Compound & Symmetry & Method & Result \\
\hline
Rh$_{3}$Ir$_{2}$Pt$_{4}$ & C2/m & r2SCAN & average partial charge on rhodium by Bader partitioning 0.19 e; average partial charge on iridium by Bader partitioning 0.05 e; average partial charge on platinum by Bader partitioning -0.17 e \\
Rb$_{4}$PaU$_{3}$S$_{8}$ & R$\bar{3}$m & r2SCAN+rVV10 & average partial charge on rubidium by Bader partitioning 0.78 e; average partial charge on protactinium by Bader partitioning 2.07 e; average partial charge on uranium by Bader partitioning 1.88 e; average partial charge on sulfur by Bader partitioning -1.35 e \\
HoCuAs$_{2}$ & P4/nmm & r2SCAN & average partial charge on holmium by Bader partitioning 1.68 e; average partial charge on copper by Bader partitioning 0.11 e; average partial charge on arsenic by Bader partitioning -0.89 e \\
SrFe(PO$_{4}$)$_{2}$ & P$\bar{1}$ & r2SCAN+U & average partial charge on strontium by Bader partitioning 1.72 e; average partial charge on iron by Bader partitioning 1.99 e; average partial charge on phosphorus by Bader partitioning 3.87 e; average partial charge on oxygen by Bader partitioning -1.43 e \\
YbNi$_{5}$Si$_{3}$ & Pnma & r2SCAN & average partial charge on ytterbium by Bader partitioning 1.48 e; average partial charge on nickel by Bader partitioning -0.40 e; average partial charge on silicon by Bader partitioning 0.17 e \\
Sr$_{6}$Bi$_{2}$PI$_{3}$ & C2/m & r2SCAN+rVV10 & average partial charge on strontium by Bader partitioning 1.44 e; average partial charge on bismuth by Bader partitioning -1.96 e; average partial charge on phosphorus by Bader partitioning -2.07 e; average partial charge on iodine by Bader partitioning -0.88 e \\
WRu$_{5}$ & Amm2 & r2SCAN & average partial charge on tungsten by Bader partitioning 0.75 e; average partial charge on ruthenium by Bader partitioning -0.15 e \\
Fe4B6O12S & Cm & r2SCAN+U & average partial charge on iron by Bader partitioning 1.41 e; average partial charge on boron by Bader partitioning 2.45 e; average partial charge on oxygen by Bader partitioning -1.59 e; average partial charge on sulfur by Bader partitioning -1.18 e \\
Pd4Pt4Al & I4/mmm & r2SCAN & average partial charge on palladium by Bader partitioning -0.06 e; average partial charge on platinum by Bader partitioning -0.48 e; average partial charge on aluminum by Bader partitioning 2.16 e \\
BaAc$_{2}$H$_{8}$ & Immm & r2SCAN & average partial charge on barium by Bader partitioning 1.43 e; average partial charge on actinium by Bader partitioning 2.02 e; average partial charge on hydrogen by Bader partitioning -0.68 e \\
Rb$_{3}$La$_{3}$HfS$_{8}$ & R$\bar{3}$m & r2SCAN+rVV10 & average partial charge on rubidium by Bader partitioning 0.81 e; average partial charge on lanthanum by Bader partitioning 1.92 e; average partial charge on hafnium by Bader partitioning 2.28 e; average partial charge on sulfur by Bader partitioning -1.31 e \\
Tl$_{3}$NbF$_{8}$ & P6$_{3}$mc & r2SCAN & average partial charge on thallium by Bader partitioning 0.90 e; average partial charge on niobium by Bader partitioning 3.14 e; average partial charge on fluorine by Bader partitioning -0.73 e \\
La$_{2}$CuAl & Imm2 & r2SCAN & average partial charge on lanthanum by Bader partitioning 0.94 e; average partial charge on copper by Bader partitioning -1.51 e; average partial charge on aluminum by Bader partitioning -0.37 e \\
Fr$_{3}$Ag$_{2}$F$_{9}$ & P$\bar{3}$m1 & r2SCAN & average partial charge on francium by Bader partitioning 0.95 e; average partial charge on silver by Bader partitioning 1.51 e; average partial charge on fluorine by Bader partitioning -0.65 e \\
La$_{5}$SiTe$_{4}$ & I4/m & r2SCAN+rVV10 & average partial charge on lanthanum by Bader partitioning 1.52 e; average partial charge on silicon by Bader partitioning -1.99 e; average partial charge on tellurium by Bader partitioning -1.41 e \\
SrZn12 & I4/mmm & r2SCAN & average partial charge on strontium by Bader partitioning 1.29 e; average partial charge on zinc by Bader partitioning -0.11 e \\